{"compound": "titanium orthosilicate (TiSiO₄)", "space_group": "Cmmm", "system": "uniaxial strain ∥ [100]: -2.25%, transverse dimensions constant", "method": "WC", "calculated band gap [eV]": 1.03}
{"compound": "PtSnS₄", "space_group": "P2/m", "method": "r²SCAN+rVV10", "calculated band gap [eV]": 0.86}
{"compound": "ordered Ge₀.₃₇₅Si₀.₆₂₅", "space_group": "Cmm2", "system": "uniaxially strained by -1.6% along [010]", "method": "GW (G0W0@PBEsol)", "calculated band gap [eV]": 0.61}
{"compound": "hexagonal-diamond Ge", "space_group": "P63/mmc", "system": "+0.75% biaxial strain in the (0001) plane", "method": "HSE06", "calculated band gap [eV]": 0.24}
{"compound": "lead(II) chloride (PbCl₂)", "system": "sheet, at the lattice parameters of PbBr₂", "method": "optB88-vdW", "calculated band gap [eV]": 3.02}
{"compound": "alpha-NaOH", "space_group": "Cmcm", "system": "-1.5% uniaxial strain along [100], other dimensions held", "method": "WC", "calculated band gap [eV]": 2.77}
{"compound": "ordered Sn₀.₂₅Si₀.₇₅O₂", "space_group": "R3m", "method": "HSE06@PBE", "calculated band gap [eV]": 5.23}
{"compound": "AlGd₃C", "space_group": "Pm3̄m", "system": "under biaxial strain of +0.5% in the (001) plane", "method": "LDA", "calculated band gap [eV]": 0.00}